Simulation summary

CsBa2Mn2H11 in I4/mmm
functional: r2SCAN
minimum manganese–hydrogen bond distance d_min: 1.73 Å
minimum barium–hydrogen bond distance d_min: 2.73 Å
minimum cesium–hydrogen bond distance d_min: 3.12 Å

orthorhombic Pd3Ga2Al8 in No. 65
functional: r2SCAN
minimum gallium–aluminum bond distance d_min: 2.55 Å
minimum palladium–aluminum bond distance d_min: 2.55 Å